{"formula": "MgB2 (0001) [P6/mmm]/Mg3Sb2 (0001) [P-3m1] interface", "xc": "r²SCAN+rVV10 with HSE06 band edges", "remark": "this method failed a lab check: a barrier's change between two metals on one substrate", "n-type Schottky barrier height [eV]": 0.250, "p-type Schottky barrier height [eV]": 0.268}
{"formula": "ordered Zr0.5Ti0.5W4", "sg": "P4/m", "xc": "r2SCAN", "ρ [g cm⁻³]": 16.36, "energy relative to competing phases [meV atom⁻¹]": 101, "E_coh per atom [eV per atom]": 7.40, "DOS(EF) [per eV per atom]": 0.49}
{"formula": "interface of CaSn0.5Zr0.5O3 with CaZrO3, (001) orientation, at the in-plane lattice constant of SrTiO3", "xc": "a dielectric-dependent hybrid with spin–orbit coupling", "remark": "this method failed a lab check: barrier for electrons", "ΔEc (CaZrO3 relative to CaSn0.5Zr0.5O3) [eV]": -0.380}
{"formula": "Er/ZnTe (001)", "xc": "r²SCAN with HSE06 band edges", "remark": "this method failed a lab check: a barrier's change between two contacts on one III–V crystal; this method failed a lab check: a barrier's change between two nitrides or other such compounds on Si or Ge; 4f levels left out", "n-type Schottky barrier height [eV]": 0.771, "p-type Schottky barrier height [eV]": 1.19}
{"formula": "AgIn deposited on a-Al2O3", "xc": "r2SCAN", "remark": "a learned potential made the glass", "electrode work function (WF) after interface cleavage [eV]": 4.01, "work per unit area to separate the interface without relaxation [J m⁻²]": 0.450}
{"formula": "KZnF3 (110) [Pm-3m]/TaBO4 (100) [I41/amd] heterojunction", "xc": "r²SCAN+rVV10 with HSE06 band edges", "ΔEv (KZnF3 relative to TaBO4) [eV]": -0.602, "ΔEc (KZnF3 relative to TaBO4) [eV]": 0.483}
{"formula": "interface of GaSb0.875As0.125 with Al0.5In0.5As, (001) orientation, at the in-plane lattice constant of AlAs0.25Sb0.75", "xc": "HSE06 with spin–orbit coupling", "ΔEc (Al0.5In0.5As relative to GaSb0.875As0.125) [eV]": -0.172, "ΔEv (GaSb0.875As0.125 relative to Al0.5In0.5As) [eV]": 0.718, "calculated band gap of GaSb0.875As0.125 [eV]": 0.581, "calculated band gap of Al0.5In0.5As [eV]": 1.13}
{"formula": "interface of Ga0.625In0.375Sb with AlSb0.6875As0.3125, (001) orientation, at the in-plane lattice constant of In0.125Al0.875Sb", "xc": "HSE06 with spin–orbit coupling", "ΔEc (AlSb0.6875As0.3125 relative to Ga0.625In0.375Sb) [eV]": 0.413, "ΔEv (Ga0.625In0.375Sb relative to AlSb0.6875As0.3125) [eV]": 0.495, "calculated band gap of Ga0.625In0.375Sb [eV]": 0.283, "calculated band gap of AlSb0.6875As0.3125 [eV]": 1.19}
{"formula": "CaF2 (111) [Fm-3m]/ThO2 (111) [Fm-3m] junction", "xc": "r²SCAN+rVV10", "work of interfacial separation [J m⁻²]": 1.64, "smallest cross-interface atomic separation [Å]": 2.37, "interfacial dipole energy [eV]": -0.00882}
{"formula": "MgAg (110) [Pm-3m]/GaSe (0001) [P-6m2] junction", "xc": "r²SCAN+rVV10", "remark": "this method failed a lab check: work of separation", "work of interfacial separation [J m⁻²]": 0.365}
{"formula": "Al2O3 (100) [C2/m]/BaZnO2 (01-12) [P3121] heterojunction", "xc": "r²SCAN+rVV10 with HSE06 band edges", "ΔEv (Al2O3 relative to BaZnO2) [eV]": -1.41, "ΔEc (Al2O3 relative to BaZnO2) [eV]": 1.25}
{"formula": "Pm-3m KMgF3(100) on I-4 ZnIn2Se4(001), fit 2", "xc": "r²SCAN+rVV10 with HSE06 band edges", "ΔEv (KMgF3 relative to ZnIn2Se4) [eV]": -4.47, "ΔEc (KMgF3 relative to ZnIn2Se4) [eV]": 3.51}